crystal	method	low-frequency dielectric constant
orthorhombic AgAlO2	r²SCAN	8.8